Calculated properties

[r2SCAN+rVV10] Ru on Ag(111) in pseudomorphic registry, 3 monolayers: workfunction = 4.84 eV, shortest interfacial bond length to substrate Ag = 2.85 Å, first-layer Bader charge per atom = -0.02 e, surface-layer spin moment per atom, magnitude, from Hirshfeld analysis = 0.00 μ_B, Ed − EF of the surface layer = -1.43 eV
[rev-vdW-DF2] Si-terminated C49-TiSi2(021) (lattice parameters a < c < b) covered with atomic nitrogen, simulation cell of 1.36 nm² in the surface plane: eΦ at an adsorbate coverage of 5.9 per nm² = 4.52 eV, Δq_Bader per adsorbate (mean, negative for electron gain) at 5.9 nm⁻² = -2.09 e
[r2SCAN+rVV10] Re on Au(110) in pseudomorphic registry, 3 monolayers: workfunction = 4.43 eV, shortest interfacial bond length to substrate Au = 2.89 Å, first-layer Bader charge per atom = 0.35 e, surface-layer spin moment per atom, magnitude, from Hirshfeld analysis = 0.00 μ_B, Ed − EF of the surface layer = -0.97 eV
[rev-vdW-DF2] surface-bound NH2 on the (111) facet of platinum, simulation cell of 1.29 nm² in the surface plane (remark: the surface itself rearranges): eΦ at an adsorbate coverage of 7.8 per nm² = 3.49 eV, Δq_Bader per adsorbate (mean, negative for electron gain) at 7.8 nm⁻² = -0.23 e
[rev-vdW-DF2] I/Ru(0001) adlayer system with atomic I, simulation cell of 1.02 nm² in the surface plane: eΦ at an adsorbate coverage of 3.9 per nm² = 4.36 eV, Δq_Bader per adsorbate (mean, negative for electron gain) at 3.9 nm⁻² = -0.17 e, eΦ at an adsorbate coverage of 4.9 per nm² = 4.36 eV, Δq_Bader per adsorbate (mean, negative for electron gain) at 4.9 nm⁻² = -0.18 e, eΦ at an adsorbate coverage of 5.9 per nm² = 4.43 eV, Δq_Bader per adsorbate (mean, negative for electron gain) at 5.9 nm⁻² = -0.18 e
[r2SCAN+rVV10] Al(111) surface carrying 7.3 adsorbed nitrogen atoms per nm², with no termination before adsorption, lateral cell area of 0.83 nm² (remark: a rebuilt layer, which a real surface needn't reach; this method missed its lab check on level shifts): surface work function = 4.12 eV, ΔWF vs. unmodified surface = -0.07 eV
[rev-vdW-DF2] an adlayer of CO on N-terminated ε-TaN(10-11), 1.12 nm² cell (remark: at best metastable in rev-vdW-DF2; lies above a mixture of thinner and denser layers in rev-vdW-DF2): eΦ at an adsorbate coverage of 11.6 per nm² = 6.08 eV, Δq_Bader per adsorbate (mean, negative for electron gain) at 11.6 nm⁻² = -0.24 e, eΦ at an adsorbate coverage of 12.5 per nm² = 6.01 eV, Δq_Bader per adsorbate (mean, negative for electron gain) at 12.5 nm⁻² = -0.28 e
[rev-vdW-DF2] (110) facet of IrAl, Al/Ir-terminated, with adsorbed NH, simulation cell of 1.02 nm² in the surface plane (remark: the surface itself rearranges): eΦ at an adsorbate coverage of 9.8 per nm² = 3.05 eV, Δq_Bader per adsorbate (mean, negative for electron gain) at 9.8 nm⁻² = -1.23 e, eΦ at an adsorbate coverage of 11.7 per nm² = 2.96 eV, Δq_Bader per adsorbate (mean, negative for electron gain) at 11.7 nm⁻² = -1.18 e, eΦ at an adsorbate coverage of 12.7 per nm² = 3.23 eV, Δq_Bader per adsorbate (mean, negative for electron gain) at 12.7 nm⁻² = -1.18 e
[RPBE//r2SCAN+rVV10] Ag(111) surface carrying 4.6 adsorbed iodine atoms per nm², with no termination before adsorption, lateral cell area of 0.86 nm² (remark: r2SCAN+rVV10 missed its lab check on level shifts): surface work function = 4.80 eV, ΔWF vs. unmodified surface = 0.54 eV
[rev-vdW-DF2] Br/Mo(111) adlayer system with atomic Br, simulation cell of 1.2 nm² in the surface plane: eΦ at an adsorbate coverage of 0.8 per nm² = 4.30 eV, Δq_Bader per adsorbate (mean, negative for electron gain) at 0.8 nm⁻² = -0.55 e, eΦ at an adsorbate coverage of 5.0 per nm² = 4.45 eV, Δq_Bader per adsorbate (mean, negative for electron gain) at 5.0 nm⁻² = -0.53 e, eΦ at an adsorbate coverage of 5.8 per nm² = 4.50 eV, Δq_Bader per adsorbate (mean, negative for electron gain) at 5.8 nm⁻² = -0.53 e
[RPBE on rescaled PBEsol geometries] CoAl in Pm-3m, free-standing 1.2 nm thick (110) film, 6 atomic layers, with 8.9 N atoms/nm² adsorbed in an ordered layer on the top face (remark: this method missed its lab check on elements' work functions): average work function of the top and bottom surfaces = 5.06 eV
[RPBE on rescaled r2SCAN geometries] ScAl3 in Pm-3m, freestanding 0.61 nm thick membrane with (100) surface orientation, made, atomic layers: 3, termination: Al on both faces (remark: this method missed its lab check on elements' work functions): WF = 4.38 eV
[rev-vdW-DF2] surface-bound NO on the (111) facet of iridium, simulation cell of 1.03 nm² in the surface plane: eΦ at an adsorbate coverage of 1.0 per nm² = 5.92 eV, Δq_Bader per adsorbate (mean, negative for electron gain) at 1.0 nm⁻² = -0.52 e, eΦ at an adsorbate coverage of 3.9 per nm² = 6.01 eV, Δq_Bader per adsorbate (mean, negative for electron gain) at 3.9 nm⁻² = -0.43 e, eΦ at an adsorbate coverage of 5.8 per nm² = 5.63 eV, Δq_Bader per adsorbate (mean, negative for electron gain) at 5.8 nm⁻² = -0.37 e
[r2SCAN+rVV10] pseudomorphic Pt/ML-MoS2, where ML denotes a single layer of MoS2, 2 monolayers: workfunction = 5.73 eV, shortest interfacial bond length to substrate S = 2.26 Å, first-layer Bader charge per atom = 0.08 e, surface-layer spin moment per atom, magnitude, from Hirshfeld analysis = 0.54 μ_B, Ed − EF of the surface layer = -1.80 eV
[rev-vdW-DF2] an adlayer of CH3C on Ni/Si-terminated NiSi(111), 1.16 nm² cell: eΦ at an adsorbate coverage of 0.9 per nm² = 4.70 eV, Δq_Bader per adsorbate (mean, negative for electron gain) at 0.9 nm⁻² = -1.61 e, eΦ at an adsorbate coverage of 3.5 per nm² = 4.16 eV, Δq_Bader per adsorbate (mean, negative for electron gain) at 3.5 nm⁻² = -1.61 e, eΦ at an adsorbate coverage of 5.2 per nm² = 3.90 eV, Δq_Bader per adsorbate (mean, negative for electron gain) at 5.2 nm⁻² = -1.61 e
[r2SCAN+rVV10] pseudomorphic Ag/ML-MoS2, where ML denotes a single layer of MoS2, θ = 1 ML: workfunction = 5.06 eV, shortest interfacial bond length to substrate S = 2.71 Å, first-layer Bader charge per atom = 0.06 e, surface-layer spin moment per atom, magnitude, from Hirshfeld analysis = 0.00 μ_B, Ed − EF of the surface layer = -3.66 eV